Calculated properties

r2SCAN+rVV10 shifted to the HSE06 gap predicts that Rb2VS3 in C2/m has a refractive index for 589 nm light polarised parallel to the b-axis of 2.04, a refractive index at 589 nm in a direction 13° from the a axis of 2.27 and a 589 nm refractive index for polarization 49° off the c-axis of 2.50.

r2SCAN shifted to the HSE06 gap + spin-orbit coupling gives Ca4BiNSe in Cmcm a refractive index for 589 nm light polarised parallel to the a-axis of 3.15, a refractive index for 589 nm light polarised parallel to the b-axis of 3.02 and a refractive index along the c axis at 589 nm of 3.12.